DFT results

Ge₂ZrTiO₆ in I4mm, tetragonal
functional: PBEsol
energy of formation: -2.3 eV/atom

AgTaO3 in R-3c
functional: PBEsol
energy of formation: -2.0 eV/atom

TaNbW₂Te₈ in P-6m2, hexagonal
functional: MACE-MPA-0 (machine-learned potential)
remark: doubtful: it includes the strain energy of another functional's geometry
energy of formation: -0.3 eV/atom

Cd₇SSe₃Te₃ in Cm, monoclinic
functional: PET-OMat-S (machine-learned potential)
energy of formation: -0.4 eV/atom

HfTaMo₂Si₄ in Pmmm, orthorhombic
functional: revPBE
remark: doubtful: it includes the strain energy of another functional's geometry
energy of formation: -0.2 eV/atom

Ca2RuNbO6 in I4/m
functional: MACE-MPA-0 (machine-learned potential)
energy of formation: -2.5 eV/atom

InAuSb2 in R3m
functional: PBE
energy of formation: 0.1 eV/atom

Na₄Pd₃AuPb₄ in C222, orthorhombic
functional: r2SCAN
remark: doubtful: it includes the strain energy of another functional's geometry
energy of formation: -0.3 eV/atom

NaBaZrBiO₆ in P4₂/mmc, tetragonal
functional: PBE
energy of formation: -2.2 eV/atom

BiTeF in P63mc
functional: rVV10
energy of formation: -1.2 eV/atom

HfW2VSi4 in Pm
functional: LDA
remark: doubtful: it includes the strain energy of another functional's geometry
energy of formation: -0.3 eV/atom

Ni₄SiGe in P-6m2, hexagonal
functional: PBE
remark: doubtful: it includes the strain energy of another functional's geometry
energy of formation: -0.3 eV/atom

Pb₂SeTe in P3m1, trigonal
functional: SevenNet-0 (machine-learned potential)
energy of formation: -0.4 eV/atom

MgRuO₃ in Pnma, orthorhombic
functional: PBE
energy of formation: -1.6 eV/atom

YScAlN3 in C2/m
functional: optB88-vdW
remark: doubtful: it includes the strain energy of another functional's geometry
energy of formation: -1.9 eV/atom

Na₂TaNbO₆ in P4/mmm, tetragonal
functional: r2SCAN
remark: doubtful: it includes the strain energy of another functional's geometry
energy of formation: -2.8 eV/atom

TiPdZn2 in P4/mmm
functional: PBE
remark: doubtful: it includes the strain energy of another functional's geometry
energy of formation: -0.3 eV/atom

Hf3N4 in I-43d
functional: PBE
energy of formation: -1.4 eV/atom

Ge₂STe in P4/mmm, tetragonal
functional: PBE
energy of formation: 0.0 eV/atom

PrOs₄P₁₂ in Im-3, cubic
functional: MACE-MPA-0 (machine-learned potential)
energy of formation: -0.6 eV/atom

Cs₃NbAl₂Si₃ in P-62m, hexagonal
functional: PBE
energy of formation: 0.3 eV/atom

K2SeO in P63mc
functional: TPSS
remark: doubtful: it includes the strain energy of another functional's geometry
energy of formation: -1.0 eV/atom

Sn₂CdZnO₄ in P4/mmm, tetragonal
functional: SevenNet-l3i5 (machine-learned potential)
energy of formation: -0.9 eV/atom

HfTaCN in P4/mmm, tetragonal
functional: PBE
energy of formation: -1.1 eV/atom

Gd2InGe2 in P4/mbm
functional: PBE+U
energy of formation: -0.7 eV/atom

HfTiSi₂O₈ in Pmmm, orthorhombic
functional: r2SCAN
energy of formation: -3.1 eV/atom

Cu2TlS2 in I4/mmm
functional: vdW-DF-cx
remark: doubtful: it includes the strain energy of another functional's geometry
energy of formation: -0.4 eV/atom

Rb₂HCl in P4/mbm, tetragonal
functional: PET-OMAD-S (machine-learned potential)
energy of formation: -1.0 eV/atom

InAlAsSb in P3m1, trigonal
functional: r²SCAN+D3(BJ)
remark: doubtful: it includes the strain energy of another functional's geometry
energy of formation: -0.3 eV/atom

LuLaIr₆B₄ in P6/mmm, hexagonal
functional: SCAN
remark: doubtful: it includes the strain energy of another functional's geometry
energy of formation: -0.7 eV/atom

BiNbSe4 in P-6m2
functional: LDA
energy of formation: -0.4 eV/atom

Ba₂ZrTiO₆ in Amm2, orthorhombic
functional: MACE-MPA-0 (machine-learned potential)
energy of formation: -3.3 eV/atom